Computed values

Task: estimate the a collision-limit estimate on r2SCAN-D4//PBE0-D3(BJ) result for the gas-phase reaction MoFCl4 → MoCl4 + F (remark: not checked against measurements).
Answer: log10 of an upper bound on the high-pressure rate constant in s⁻¹ at 200 °C -21.7, log10 of an upper bound on the high-pressure rate constant in s⁻¹ at 300 °C -15.0 and log10 of an upper bound on the high-pressure rate constant in s⁻¹ at 400 °C -10.4

Task: estimate the a collision-limit estimate on r2SCAN-D4//PBE0-D3(BJ) result for the gas-phase reaction PF5 → PF4 + F (remark: not checked against measurements).
Answer: log10 of an upper bound on the high-pressure rate constant in s⁻¹ at 200 °C -39.8, log10 of an upper bound on the high-pressure rate constant in s⁻¹ at 300 °C -29.7 and log10 of an upper bound on the high-pressure rate constant in s⁻¹ at 400 °C -22.5

Task: estimate the a collision-limit estimate on PBE0-D3(BJ) result for the gas-phase reaction Cu(hfac)2(NH3) → Cu(hfac)2 + NH3 (hfac: hexafluoroacetylacetonato) (remark: not checked against measurements).
Answer: log10 of an upper bound on the high-pressure rate constant in s⁻¹ at 200 °C 9.9, log10 of an upper bound on the high-pressure rate constant in s⁻¹ at 300 °C 11.0 and log10 of an upper bound on the high-pressure rate constant in s⁻¹ at 400 °C 11.8

Q: What does a collision-limit estimate on ωB97M(2)//PBE0-D3(BJ) give for the gas-phase reaction Ta(NH2)5 → Ta(NH2)4 + NH2 (remark: not checked against measurements)?
A: The log10 of an upper bound on the high-pressure rate constant in s⁻¹ at 200 °C is -20.8, the log10 of an upper bound on the high-pressure rate constant in s⁻¹ at 300 °C is -14.0 and the log10 of an upper bound on the high-pressure rate constant in s⁻¹ at 400 °C is -9.3.

Q: What does a collision-limit estimate on PBE0-D3(BJ) give for the gas-phase reaction CoCp(C4H6) → Co(C4H6) + Cp (C4H6: butadiene) (remark: not checked against measurements; a ground state's spin is unsure)?
A: The log10 of an upper bound on the high-pressure rate constant in s⁻¹ at 200 °C is -18.8, the log10 of an upper bound on the high-pressure rate constant in s⁻¹ at 300 °C is -11.8 and the log10 of an upper bound on the high-pressure rate constant in s⁻¹ at 400 °C is -6.9.

Q: What does a collision-limit estimate on r2SCAN-D4//PBE0-D3(BJ) give for the gas-phase reaction TeCl(NHMe) → TeCl + NHMe (remark: not checked against measurements; spin-orbit coupling is treated only roughly)?
A: The log10 of an upper bound on the high-pressure rate constant in s⁻¹ at 200 °C is -4.1, the log10 of an upper bound on the high-pressure rate constant in s⁻¹ at 300 °C is -0.3 and the log10 of an upper bound on the high-pressure rate constant in s⁻¹ at 400 °C is 2.4.

Task: estimate the a collision-limit estimate on r2SCAN-D4//PBE0-D3(BJ) result for the gas-phase reaction Hf(NMe2)3(NSi2H6) → Hf(NMe2)3 + NSi2H6 (NSi2H6: disilylamido) (remark: not checked against measurements).
Answer: log10 of an upper bound on the high-pressure rate constant in s⁻¹ at 200 °C -31.3, log10 of an upper bound on the high-pressure rate constant in s⁻¹ at 300 °C -22.4 and log10 of an upper bound on the high-pressure rate constant in s⁻¹ at 400 °C -16.2

Q: What does a collision-limit estimate on r2SCAN-D4//PBE0-D3(BJ) give for the gas-phase reaction SnH3Me → SnH2Me + H (remark: not checked against measurements)?
A: The log10 of an upper bound on the high-pressure rate constant in s⁻¹ at 200 °C is -16.8, the log10 of an upper bound on the high-pressure rate constant in s⁻¹ at 300 °C is -10.8 and the log10 of an upper bound on the high-pressure rate constant in s⁻¹ at 400 °C is -6.7.

Q: What does a collision-limit estimate on CCSD(T)//PBE0-D3(BJ) give for the gas-phase reaction Ti(nBu)(NMe2)3 → Ti(NMe2)3 + nBu (remark: not checked against measurements)?
A: The log10 of an upper bound on the high-pressure rate constant in s⁻¹ at 200 °C is -9.7, the log10 of an upper bound on the high-pressure rate constant in s⁻¹ at 300 °C is -4.4 and the log10 of an upper bound on the high-pressure rate constant in s⁻¹ at 400 °C is -0.7.

Q: What does a collision-limit estimate on PBE0-D3(BJ) give for the gas-phase reaction SiCl(OMe)3 → SiCl(OMe)2 + OMe (remark: not checked against measurements)?
A: The log10 of an upper bound on the high-pressure rate constant in s⁻¹ at 200 °C is -33.2, the log10 of an upper bound on the high-pressure rate constant in s⁻¹ at 300 °C is -23.9 and the log10 of an upper bound on the high-pressure rate constant in s⁻¹ at 400 °C is -17.5.

Q: What does a collision-limit estimate on r2SCAN-D4//PBE0-D3(BJ) give for the gas-phase reaction SiMe2(OH)2 → SiMe(OH)2 + Me (remark: not checked against measurements)?
A: The log10 of an upper bound on the high-pressure rate constant in s⁻¹ at 200 °C is -21.4, the log10 of an upper bound on the high-pressure rate constant in s⁻¹ at 300 °C is -14.4 and the log10 of an upper bound on the high-pressure rate constant in s⁻¹ at 400 °C is -9.5.

Task: estimate the a collision-limit estimate on PBE0-D3(BJ) result for the gas-phase reaction TiEt2 → TiEt + Et (remark: not checked against measurements; a ground state's spin is unsure).
Answer: log10 of an upper bound on the high-pressure rate constant in s⁻¹ at 200 °C -6.2, log10 of an upper bound on the high-pressure rate constant in s⁻¹ at 300 °C -1.7 and log10 of an upper bound on the high-pressure rate constant in s⁻¹ at 400 °C 1.4

Q: What does a collision-limit estimate on CCSD(T)//PBE0-D3(BJ) give for the gas-phase reaction VCl3(NEt2) → VCl3 + NEt2 (remark: not checked against measurements; the program warned about an electronic state)?
A: The log10 of an upper bound on the high-pressure rate constant in s⁻¹ at 200 °C is -15.0, the log10 of an upper bound on the high-pressure rate constant in s⁻¹ at 300 °C is -9.0 and the log10 of an upper bound on the high-pressure rate constant in s⁻¹ at 400 °C is -4.8.

Q: What does a collision-limit estimate on PBE0-D3(BJ) give for the gas-phase reaction Zr(NHMe)(NMe2)3 → Zr(NMe2)3 + NHMe (remark: not checked against measurements)?
A: The log10 of an upper bound on the high-pressure rate constant in s⁻¹ at 200 °C is -22.4, the log10 of an upper bound on the high-pressure rate constant in s⁻¹ at 300 °C is -15.2 and the log10 of an upper bound on the high-pressure rate constant in s⁻¹ at 400 °C is -10.2.

Q: What does a collision-limit estimate on PBE0-D3(BJ) give for the gas-phase reaction OsO4 → OsO3 + O (remark: not checked against measurements)?
A: The log10 of an upper bound on the high-pressure rate constant in s⁻¹ at 200 °C is -29.2, the log10 of an upper bound on the high-pressure rate constant in s⁻¹ at 300 °C is -20.9 and the log10 of an upper bound on the high-pressure rate constant in s⁻¹ at 400 °C is -15.1.

Task: estimate the a collision-limit estimate on r2SCAN-D4//PBE0-D3(BJ) result for the gas-phase reaction [Sr(OEt)2]2 → 2 Sr(OEt)2 (remark: not checked against measurements).
Answer: log10 of an upper bound on the high-pressure rate constant in s⁻¹ at 200 °C -5.9, log10 of an upper bound on the high-pressure rate constant in s⁻¹ at 300 °C -1.3 and log10 of an upper bound on the high-pressure rate constant in s⁻¹ at 400 °C 2.0